First-principles data

crystal, space group, system, method, result
Ta₆CoSn₂, P31m, "Hᵢ[0] center, cell size N_atoms = 27", HSEsol, density of states within about 0.4 eV of the Fermi level 0.414 states/eV per atom
NaBa₃Ru₂O₉, P-3m1, "Cs_Ba center (site 1 of 2), substituted fraction x = 1/6", HLE17, density of states within about 0.4 eV of the Fermi level 0.692 states/eV per atom
AuSb₃Se₃, P2₁/m, "Si_Sb center (next to 2 Au and 3 Se), substituted fraction x = 1/12", HISS, density of states within about 0.4 eV of the Fermi level 0.252 states/eV per atom
NbCo₂Te₃, P2₁/m, "V_Co[0] center (9-fold site), cell size N_atoms = 24", LDA, density of states within about 0.4 eV of the Fermi level 0.865 states/eV per atom; spin polarisation near the Fermi level -28.12 %; net spin moment of the cell 6.458 μB; largest spin moment on one atom 1.189 μB